Calculated properties

According to GGA-PBEsol, diffusion of N-site F via N vacancies in theta-TaN in P-6m2, no. 187 (path: the lowest for long-range travel within one plane) (remark: a rival form or path lies close; a doubtful electronic state; not checked against measurements) has a lowest principal value of the saddle's elastic dipole less the ground state's orientation average (positive if it expands the crystal) of -1.0 eV, a middle principal value of the saddle's elastic dipole less the ground state's orientation average (positive if it expands the crystal) of 7.8 eV and a highest principal value of the saddle's elastic dipole less the ground state's orientation average (positive if it expands the crystal) of 10.1 eV.
At the HSE level, Al hopping between interstitial positions in As1 Ga1 (path: the lowest for long-range travel, charge +3) (remark: the same calculation in r2SCAN missed its lab check) shows a lowest principal value of the saddle's elastic dipole less the ground state's orientation average (positive if it expands the crystal) of -1.0 eV, a middle principal value of the saddle's elastic dipole less the ground state's orientation average (positive if it expands the crystal) of 0.5 eV and a highest principal value of the saddle's elastic dipole less the ground state's orientation average (positive if it expands the crystal) of 0.5 eV.
According to GGA-PBEsol, F hopping between interstitial positions in Cu (path: the lowest for long-range travel) (remark: this method missed its lab check) has a lowest principal value of the saddle's elastic dipole less the ground state's orientation average (positive if it expands the crystal) of -4.4 eV, a middle principal value of the saddle's elastic dipole less the ground state's orientation average (positive if it expands the crystal) of 2.2 eV and a highest principal value of the saddle's elastic dipole less the ground state's orientation average (positive if it expands the crystal) of 2.2 eV.
According to GGA-PBEsol, O hopping between interstitial positions in Ga1 P1 (path: the lowest for long-range travel, charge 0) (remark: not checked against measurements) has a lowest principal value of the saddle's elastic dipole less the ground state's orientation average (positive if it expands the crystal) of -3.0 eV, a middle principal value of the saddle's elastic dipole less the ground state's orientation average (positive if it expands the crystal) of 0.2 eV and a highest principal value of the saddle's elastic dipole less the ground state's orientation average (positive if it expands the crystal) of 1.7 eV.
At the HSE level, Cl hopping between interstitial positions in monoclinic Ga2O3 (path: the lowest for long-range travel along one line, charge -1) (remark: a rival form or path lies close; not checked against measurements) shows a lowest principal value of the saddle's elastic dipole less the ground state's orientation average (positive if it expands the crystal) of -4.2 eV, a middle principal value of the saddle's elastic dipole less the ground state's orientation average (positive if it expands the crystal) of -1.3 eV and a highest principal value of the saddle's elastic dipole less the ground state's orientation average (positive if it expands the crystal) of 6.7 eV.
At the DD-r²SCAN level, O migration by the interstitial mechanism in 4H-SiC in P63mc (path: the lowest for long-range travel within one plane, charge -2) (remark: unreliable, as a carrier is only weakly bound; not checked against measurements) shows a lowest principal value of the saddle's elastic dipole less the ground state's orientation average (positive if it expands the crystal) of -5.3 eV, a middle principal value of the saddle's elastic dipole less the ground state's orientation average (positive if it expands the crystal) of -0.1 eV and a highest principal value of the saddle's elastic dipole less the ground state's orientation average (positive if it expands the crystal) of 13.2 eV.
At the HSE level, diffusion of In-site Si via In vacancies in In1 P1 (path: the lowest for long-range travel, charge -2) (remark: the same calculation in r2SCAN missed its lab check) shows a lowest principal value of the saddle's elastic dipole less the ground state's orientation average (positive if it expands the crystal) of -5.1 eV, a middle principal value of the saddle's elastic dipole less the ground state's orientation average (positive if it expands the crystal) of -4.9 eV and a highest principal value of the saddle's elastic dipole less the ground state's orientation average (positive if it expands the crystal) of 4.5 eV.
At the GGA-PBEsol level, H hopping between interstitial positions in α-Al2O3 in R-3c, no. 167 (path: the lowest for long-range travel, charge -1) (remark: not checked against measurements) shows a lowest principal value of the saddle's elastic dipole less the ground state's orientation average (positive if it expands the crystal) of -7.2 eV, a middle principal value of the saddle's elastic dipole less the ground state's orientation average (positive if it expands the crystal) of 7.8 eV and a highest principal value of the saddle's elastic dipole less the ground state's orientation average (positive if it expands the crystal) of 9.7 eV.